Simulation summary

compound	space group	theory	result
Ba<sub>3</sub>Ga<sub>4</sub>Al<sub>2</sub>	C2/m	r2SCAN	L* 74; CIELAB a* 1; b* (CIELAB color) -4; chroma in the CIE L*a*b* colour space 5
MgIn12Bi3	P4/mmm	r2SCAN	mean Bader basin volume V<sub>Bader</sub> of Mg 10.4 Å3; mean Bader basin volume V<sub>Bader</sub> of In 27.6 Å3; mean Bader basin volume V<sub>Bader</sub> of Bi 32.6 Å3
MgZr<sub>2</sub>Pd<sub>2</sub>	P4/mbm	r2SCAN	interband part of Im ε(ω) at a photon energy of 0.5 eV 80; interband part of Im ε(ω) at a photon energy of 0.75 eV 56; interband part of Im ε(ω) at a photon energy of 1 eV 41; interband part of Im ε(ω) at a photon energy of 1.25 eV 30; interband part of Im ε(ω) at a photon energy of 1.5 eV 20; interband part of Im ε(ω) at a photon energy of 2 eV 22
Sc<sub>6</sub>RhSe<sub>2</sub>	P-62m	r2SCAN	total magnetic moment per atom 0.09 μB/atom